Calculated properties

oxygen vacancy with adjacent nitrogen substitution (2 N for 2 O) close to the interface of amorphous SiO2 on amorphous InGaZnO4 (model 2), 0.5 Å into the amorphous InGaZnO4 from interface 2 | HSE06 (remark: one site in one model; shallow levels aren't counted; involves a charge at which two N have bonded as N2 or its anion; the defect moves or rebonds away from this site; a nearby site is lower; a lower state of another sort isn't counted; includes a wider rearrangement of the stack) | stable charge state at the a-InGaZnO4 VBM 6 e
amorphous In-Ga-Zn oxide (In:Ga:Zn = 1:2:1), Zn atom (bonded to 4 O; 2.90 Å from the defect) at interstitial H (charge -1; as H on metal; nearest metals Ga at 1.6 Å, Zn at 2.6 Å, Ga at 2.8 Å, Zn at 2.9 Å and In at 3.0 Å) | r2SCAN (remark: such values missed their lab check; a learned potential made the glass; usually not the lowest form at this charge; includes a lasting rearrangement of the glass) | ⁶⁷Zn quadrupole coupling constant (C_Q) 12.2 MHz | asymmetry η_Q of the quadrupole coupling tensor 0.82
amorphous SiOₓ with x = 1.75 (modelled as Si40O70), reaction Si-Si + HCl → Si-Cl + H-Si of one molecule with one Si-Si bond, at one 2.34 Å bond picked as typical, with the attacked Si bonded to 3 O and 1 Si, and the leaving Si to 3 O and 1 Si at angles of 102°, 115° and 120° to the bond, with the molecule beside it, before it reacts | r2SCAN+rVV10 (remark: the glass is a bond-switching model) | Bader charge on the attacked Si atom 2.55 e | leaving Si Bader charge 2.35 e | net atomic charge of the molecule's Cl from Bader analysis -0.31 e | transferred-H Bader charge 0.31 e
C (Fd-3m), complex formed by nitrogen at a substitutional site and magnesium at a substitutional site, charge 0, Cs but nearly C3v symmetry, atom: the defect's N, with 3 C and 1 Mg as neighbours | r2SCAN | on-site force constant along the stiffest axis (all other atoms fixed) 48.3 eV/Å² | second-largest eigenvalue of the single-atom Hessian (all other atoms frozen) 43.2 eV/Å² | lowest eigenvalue of the single-atom Hessian (all other atoms frozen) 41.4 eV/Å²
hydrogen-covered (11-20) surface of 4H-SiC, reaction CH4(g) + H* → CH3* + H2(g) (exchange with a surface group; the two bonds swap partners) at a surface Si atom, 1.07 nm² cell | transition-state theory on HSE06-D3(BJ)//r2SCAN+rVV10 with a ωB97M-V cluster correction (remark: not checked against measurements) | decadic logarithm of the rate of passage over the barrier (s⁻¹ per empty site) starting from gas at 1 Torr and 1100 °C -8.9 | decadic logarithm of the rate of passage over the barrier (s⁻¹ per empty site) starting from gas at 1 Torr and 1350 °C -6.8 | decadic logarithm of the rate of passage over the barrier (s⁻¹ per empty site) starting from gas at 1 Torr and 1600 °C -5.2
proton-transfer transition state of the gas-phase ligand exchange Co(CH2CHCH2)(CO)3 + (CH3)3CNH2 → Co((CH3)3CNH)(CO)3 + CH3CHCH2, triplet path | ωB97X-D3(BJ) | d(H–C) of the forming bond 1.41 Å | Mayer bond order of the forming H-C bond 0.61
bare Mo(110), band of the wag of CH2 bonded to C and three Mo (mixed with the wag of CH2 bonded to C and two Mo; one mode per cell) at the reacting site after the step Et* → CH2=CH2* + H* (earlier: Et is adsorbed alone), 1.1 nm² cell | rev-vdW-DF2 (remark: not checked against measurements; the product may have lower forms) | IR intensity per cell with the field normal to the surface 0.0 km/mol
NH2/NH-terminated β-Si3N4(0001) (6.0 NH2 nm⁻², 6.0 NH nm⁻²), band of the antisymmetric N-H stretch of NH2 bonded to Hf (3 modes per cell) at the reacting site after the step N-HfCl(NH2)2* + NH3 → N-Hf(NH2)3* + HCl (earlier: HfCl4 binds at N-H and loses Cl as HCl, then NH3 replaces the grafted group's Cl with NH2, releasing HCl (twice)), 1.5 nm² cell | r2SCAN+rVV10 (remark: the product may have lower forms) | mean bond distance of the stretching bonds 1.013 Å | bond-parallel Cartesian force constant k_∥ between the two bonded atoms 41.3 eV/Å²
anatase TiO2 with 2 Sc for Ti and 1 W for Ti in 16 formula units, lowest arrangement found, stress-free | PBEsol (remark: the same calculation in r2SCAN+rVV10 missed its lab check; the rutile cell can't hold a distortion that may lower it; these methods wrongly put other TiO2 phases below rutile) | ΔE_tot w.r.t. the rutile-type phase -51.0 meV per formula unit
amorphous HfO2 with 6.7 F per nm², ligand transfer F* + CCl4 → Cl* + CFCl3, which hands Cl to a top Hf atom (originally bonded to 5 F and 1 O), 1.19 nm² cell | r2SCAN+rVV10 (remark: its electronic state is in doubt; one patch of a glass that a learned potential made; the saddle may be that of another motion; the surface is metastable, as it has a lower form) | ΔE_ZPE for the barrier measured from the adsorbed state 0.00 eV | ΔZPE of the transition state relative to the separated reactants 0.02 eV
the reaction Rh(hfac)(CO)2* → Rh(CF3C(O)CC(CF3)O)(CO)2* + H* on Rh(111) precovered with 5.7 NH per nm², 1.57 nm² cell, hfac: hexafluoroacetylacetonate | harmonic transition-state theory on optB88-vdW//rev-vdW-DF2 (remark: the same calculation in rev-vdW-DF2 missed its lab check on clean surfaces' barriers; the barrier may be too high, as the path starts above the reactants' lowest state; may be too fast, as any rise to the separated fragments isn't counted) | log₁₀ of the forward rate constant k_f (s⁻¹) at 200 °C -9.9 | log₁₀ of the forward rate constant k_f (s⁻¹) at 300 °C -6.0 | log₁₀ of the forward rate constant k_f (s⁻¹) at 400 °C -3.2 | log10 of the probability of reaction per impinging gas molecule at 300 °C, provided the layer does not block it -0.1
F-covered monoclinic HfO2(-111), 18.3 F atoms/nm², reaction HfBr2* + 2 F* → Hf vacancy + HfF2Br2(g) at a top Hf atom (originally bonded to 6 F; already out on the surface, 6.3 Å from its lattice site), in a rebuilt form of the surface, 1.31 nm² cell | ωB97M-V//r2SCAN+rVV10 (remark: not checked against measurements; the surface has many rebuilt forms, and lower ones may exist; the surface is metastable, as it has a lower form) | ΔE_des of the etch product 2.74 eV